Task: estimate the r2SCAN+rVV10 result for the cubic CdTe(110)/cubic InSb(110) interface.
Answer: work of separation 0.89 J/m², shortest distance across 2.78 Å and interface dipole 0.11 eV

Task: estimate the r2SCAN+rVV10 result for the cubic YPt3(100)/tetragonal YB4(110) interface.
Answer: work of separation 4.54 J/m², shortest distance across 2.08 Å and contact potential 2.39 eV

Q: What does r2SCAN+rVV10 give for the cubic NdSe(100)/zinc-blende ZnTe(100) interface (remark: this method failed a lab check: work of separation)?
A: The work of separation is 0.96 J/m².

Q: What does r2SCAN+rVV10 give for the rhombohedral Sb2Te3(0001)/rhombohedral GeSb2Te4(0001) interface?
A: The work of separation is 0.34 J/m², the shortest distance across is 3.90 Å and the interface dipole is 0.01 eV.

Task: estimate the r2SCAN+rVV10 result for the cubic RbCl(100)/chalcopyrite AgAlTe2(101) interface.
Answer: work of separation 0.29 J/m², shortest distance across 2.25 Å and interface dipole -1.82 eV

Task: estimate the r2SCAN+rVV10 result for an Au(111)/Al2O3(01−12) (corundum structure) stack (remark: this method failed a lab check: a work of adhesion's change between two substrates).
Answer: work of separation 0.88 J/m², work of adhesion (at most twice the metal's surface energy) 0.88 J/m² and contact angle 106 degrees
When Au on Al2O3 is measured, the work of adhesion is 0.53 J/m² (polycrystal, solid metal, sintered at 1000 C in air).

Q: What does r2SCAN+rVV10 give for the cubic Sc2O3(110)/cubic In2O3(110) interface?
A: The work of separation is 3.03 J/m², the shortest distance across is 2.08 Å and the interface dipole is -0.79 eV.

Task: estimate the r2SCAN+rVV10 result for the cubic Ca3SnO(100)/tetragonal Ba2SnO4(001) interface.
Answer: work of separation 0.91 J/m², shortest distance across 2.26 Å and interface dipole 1.46 eV

Task: estimate the r2SCAN+rVV10 result for the orthorhombic BaTiO3(100)/tetragonal Ca4Sb2O(001) interface.
Answer: work of separation 1.03 J/m², shortest distance across 2.31 Å and interface dipole -0.78 eV

Task: estimate the r2SCAN+rVV10 result for the rhombohedral MoS2(0001)/tetragonal MgF2(101) interface.
Answer: work of separation 0.29 J/m², shortest distance across 2.99 Å and interface dipole -0.10 eV

Task: estimate the r2SCAN+rVV10 result for the monoclinic NbAs2(20-1)/rhombohedral InGaZnO4(11-20) interface (remark: this method failed a lab check: work of separation).
Answer: work of separation 0.99 J/m²

Q: What does r2SCAN+rVV10 give for the tetragonal AgGaSe2(101)/tetragonal CdSnP2(101) interface?
A: The work of separation is 0.89 J/m², the shortest distance across is 2.39 Å and the interface dipole is 0.52 eV.